Calculated properties

- BaSr2In4O9 (R32): MGGAC electron band mass 0.33 m₀
- BaMnGe (P4/nmm), -3% biaxial strain in the (100) plane: TM magnetization M 1.21 Bohr magnetons per atom
- alpha-quartz SiO2 (P3221): TPSS calculated E_g 6.00 eV [experimental value: band gap = 9.0 eV (quartz, approximate)]
- KGaF3 (P-1): DD-RSH-CAM calculated E_g 9.10 eV
- HfVCN (Pmn21): DFT (PBEsol) θ_D from the mean sound velocity 492.9 K
- IrNiSi2 (Pmc21): r2SCAN meta-GGA E_f -0.61 eV atom⁻¹
- LiMoOsIn (F-43m): HSE06 hybrid DFT E_f 0.00 eV atom⁻¹
- InGa2Se2 (Cm), on the lattice of InGa2Te2: r2SCAN meta-GGA average DOS within approximately ±0.2 eV of the Fermi level 0.274 states/eV per atom
- CdHgSTe (R3m), -3.6% biaxial strain in the (10-10) plane, other dimensions held: MACE-MPA-0 (machine-learned potential) softest optical mode frequency at q = 0 (negative if unstable) 11.32 cm⁻¹
- ordered BaGaTa0.5Nb0.5O5 (P-1): r2SCAN meta-GGA (remark: without LO-TO splitting) top zone-centre optical mode 879 cm⁻¹
- ScCuIn (F-43m): SevenNet-l3i5 (machine-learned potential) (remark: without LO-TO splitting) top zone-centre optical mode 177 cm⁻¹
- wolframite-type GaTaO4 (P2/c), +2.4% biaxial strain in the (001) plane, other dimensions held: MACE-MPA-0+D3(BJ) (machine-learned potential) E_strained − E_unstrained 16.37 meV/atom, average in-plane stress (tensile positive) 9.449 GPa
- ordered AlAs0.8Sb0.2 (R3m), keeping the Ga5As4Sb lattice: r2SCAN meta-GGA mean nearest-neighbour distance 2.469 Å, Al-site bond length averaged over the 4 nearest neighbours 2.497 Å
- MoSeTe (Pm): HSE06+D3(BJ) softest optical mode frequency at q = 0 (negative if unstable) 101.3 cm⁻¹
- Sc2In2YN5 (R3m): HSE06 hybrid DFT ρ 6.410 g/cm³, mean nearest-neighbour distance 2.293 Å, a-axis lattice constant 3.294 Å, c 39.58 Å, Y-site bond length averaged over the 6 nearest neighbours 2.368 Å
- Fe2Pd3Au (P4/mmm): HSEsol (remark: doubtful: the run may have ended in a false, metastable or unconverged electronic or spin state) softest optical mode frequency at q = 0 (negative if unstable) -177.7 cm⁻¹
- ordered Mg0.75Zn0.25O (R-3m), [1-100] axis strained uniaxially by -1.6%: DFT (PBEsol) (remark: without LO-TO splitting) top zone-centre optical mode 657 cm⁻¹
- ScBiO2I2 (P4mm): r2SCAN+D3(BJ) E_f -2.03 eV atom⁻¹
- Li3BiTe4 (Cmmm): r2SCAN meta-GGA ρ 5.755 g/cm³, mean nearest-neighbour distance 3.020 Å, a-axis lattice constant 6.895 Å, unit cell dimension b 12.18 Å, c 5.085 Å, Li-site bond length averaged over the 6 nearest neighbours 3.043 Å
- Ir2PdPtO8 (Immm): HSE06 hybrid DFT E_f -0.53 eV atom⁻¹
- ordered Mg0.25Cd0.75S (R3m), biaxial ε_∥ = -3%, (10-10) plane: r2SCAN meta-GGA E_strained − E_unstrained 11.37 meV/atom, average in-plane stress (tensile positive) -2.438 GPa
- Al3P2As (P3m1), [1-100] axis strained uniaxially by -0.75%: PET-OMAD-S (machine-learned potential) E_strained − E_unstrained 0.374 meV/atom, uniaxial stress (+ tensile, − compressive) -0.779 GPa
- NaAgAlF6 (C2): r2SCAN+SOC E_f -2.76 eV atom⁻¹
- Ga2S2Te (I41md), [100] axis strained uniaxially by -3%: r2SCAN meta-GGA atomic volume 25.6 Å³/atom